## YMg2Pd5 (I4/mmm, tetragonal)
r²SCAN results
interband imaginary permittivity ε″ at 0.5 eV: 74
interband imaginary permittivity ε″ at 0.75 eV: 47
interband imaginary permittivity ε″ at 1 eV: 21
interband imaginary permittivity ε″ at 1.25 eV: 17
interband imaginary permittivity ε″ at 1.5 eV: 17
interband imaginary permittivity ε″ at 2 eV: 16

## CaLaIrGe2 (C2/m, monoclinic)
r²SCAN results
interband imaginary permittivity ε″ at 0.5 eV: 38
interband imaginary permittivity ε″ at 0.75 eV: 23
interband imaginary permittivity ε″ at 1 eV: 19
interband imaginary permittivity ε″ at 1.25 eV: 17
interband imaginary permittivity ε″ at 1.5 eV: 16
interband imaginary permittivity ε″ at 2 eV: 15

## Sr3Pd2Sn3 (C2/m)
r²SCAN results
interband imaginary permittivity ε″ at 0.5 eV: 51
interband imaginary permittivity ε″ at 0.75 eV: 42
interband imaginary permittivity ε″ at 1 eV: 33
interband imaginary permittivity ε″ at 1.25 eV: 24
interband imaginary permittivity ε″ at 1.5 eV: 18
interband imaginary permittivity ε″ at 2 eV: 11

## Mg2PdGa8 (P4/mmm, tetragonal)
r²SCAN results
interband imaginary permittivity ε″ at 3 eV: 11
interband imaginary permittivity ε″ at 5 eV: 3.2